Calculated properties

According to HSE06 (partly with r²SCAN force constants) + T-matrix and Boltzmann transport, Hf_Al in wurtzite AlN in P63mc (charge +1, no free-carrier scattering, averaged over directions) (remark: the same calculation in r2SCAN missed its lab check on dopants that give free carriers; the defect's scattering is probably a little low) has a defect concentration n_d that lowers κ_L by 10% at 300 K of 1.5e+18 cm^-3 and a defect concentration n_d that lowers κ_L by 50% at 300 K of 3.7e+19 cm^-3.
At the PBEsol (partly with r²SCAN force constants) + T-matrix and Boltzmann transport level, F_i in MgO in Fm-3m (charge -1, no free-carrier scattering) (remark: the same calculation in r2SCAN missed its lab check on dopants that give free carriers; the defect's scattering is probably a little low; may not be converged in the phonon mesh) shows a defect concentration n_d that lowers κ_L by 10% at 300 K of 1.5e+19 cm^-3 and a defect concentration n_d that lowers κ_L by 50% at 300 K of 2.4e+20 cm^-3.
According to HSE06 (partly with r²SCAN force constants) + T-matrix and Boltzmann transport, Ta_Al in zinc-blende AlAs in F-43m (neutral, 2 unpaired electrons) (remark: the same calculation in r2SCAN missed its lab check; leaves out scattering by the defect's spin or reorientation) has a defect concentration n_d that lowers κ_L by 10% at 300 K of 1.7e+18 cm^-3 and a defect concentration n_d that lowers κ_L by 50% at 300 K of 3e+19 cm^-3.
At the HSE06 (partly with r²SCAN force constants) + T-matrix and Boltzmann transport level, Cr on Si's site in zinc-blende GeSi in F-43m (ordered model, neutral, 2 unpaired electrons) (remark: the same calculation in r2SCAN missed its lab check; leaves out scattering by the defect's spin or reorientation; from a small supercell, whose images affect the defect strongly; the real, disordered material conducts heat much less well) shows a defect concentration n_d that lowers κ_L by 10% at 300 K of 1.6e+18 cm^-3 and a defect concentration n_d that lowers κ_L by 50% at 300 K of 3.7e+19 cm^-3.
At the HSE06 (partly with r²SCAN force constants) + T-matrix and Boltzmann transport level, Ni_C in cubic diamond (C) (charge -1, 3 unpaired electrons, no free-carrier scattering) (remark: the same calculation in r2SCAN missed its lab check on dopants that give free carriers; leaves out scattering by the defect's spin or reorientation; from a small supercell, whose images affect the defect strongly) shows a defect concentration n_d that lowers κ_L by 10% at 300 K of 1.4e+18 cm^-3 and a defect concentration n_d that lowers κ_L by 50% at 300 K of 2.3e+19 cm^-3.
According to r²SCAN + T-matrix and Boltzmann transport, Si_As in zinc-blende InAs (charge -1, no free-carrier scattering) (remark: this method missed its lab check on dopants that give free carriers; the defect's scattering is probably a little low; the host's gap nearly or wholly closes in this functional) has a defect concentration n_d that lowers κ_L by 10% at 300 K of 6.2e+19 cm^-3.
At the PBEsol (partly with r²SCAN force constants) + T-matrix and Boltzmann transport level, As on Zn's site in ZnInGaO4 in R3m (ordered model, charge +1, no free-carrier scattering, averaged over directions) (remark: the same calculation in r2SCAN missed its lab check on dopants that give free carriers; the defect's scattering is probably a little low; the real, disordered material conducts heat much less well; rough, as it relaxed to another structure than r2SCAN's; that move may be an artifact of one k-point) shows a defect concentration n_d that lowers κ_L by 10% at 300 K of 8.7e+18 cm^-3 and a defect concentration n_d that lowers κ_L by 50% at 300 K of 2e+20 cm^-3.
According to HSE06 (partly with r²SCAN force constants) + T-matrix and Boltzmann transport, Zn on C's site in 4H-SiC in P63mc (4H polytype, hexagonal (h) C site, charge -1, 1 unpaired electron, no free-carrier scattering, averaged over directions) (remark: the same calculation in r2SCAN missed its lab check on dopants that give free carriers; the defect's scattering is probably a little low; leaves out scattering by the defect's spin or reorientation; rough, as its electronic state depends on the k-points) has a defect concentration n_d that lowers κ_L by 10% at 300 K of 8.2e+17 cm^-3 and a defect concentration n_d that lowers κ_L by 50% at 300 K of 1.4e+19 cm^-3.
At the PBEsol (partly with r²SCAN force constants) + T-matrix and Boltzmann transport level, Ge_Ga in zinc-blende GaSb (charge +1, no free-carrier scattering) (remark: the same calculation in r2SCAN missed its lab check on dopants that give free carriers; the defect's scattering is probably a little low; the change in the bonds probably reaches beyond the atoms calculated; the host's gap nearly or wholly closes in this functional) shows a defect concentration n_d that lowers κ_L by 10% at 300 K of 1.8e+20 cm^-3.
At the r²SCAN + T-matrix and Boltzmann transport level, As_N in cubic BN (neutral) (remark: this method missed its lab check) shows a defect concentration n_d that lowers κ_L by 10% at 300 K of 3e+18 cm^-3 and a defect concentration n_d that lowers κ_L by 50% at 300 K of 6e+19 cm^-3.
According to HSE06 (partly with r²SCAN force constants) + T-matrix and Boltzmann transport, Au_Ga in monoclinic Ga2O3 (octahedral Ga site, charge +2, no free-carrier scattering, averaged over directions) (remark: the same calculation in r2SCAN missed its lab check on dopants that give free carriers; the defect's scattering is probably a little low) has a defect concentration n_d that lowers κ_L by 10% at 300 K of 6.6e+19 cm^-3 and a defect concentration n_d that lowers κ_L by 50% at 300 K of 9.9e+20 cm^-3.
According to r²SCAN + T-matrix and Boltzmann transport, S_As in ZB GaAs (charge +1, no free-carrier scattering) (remark: this method missed its lab check on dopants that give free carriers; the defect's scattering is probably a little low) has a defect concentration n_d that lowers κ_L by 10% at 300 K of 6.1e+19 cm^-3 and a defect concentration n_d that lowers κ_L by 50% at 300 K of 9.3e+20 cm^-3.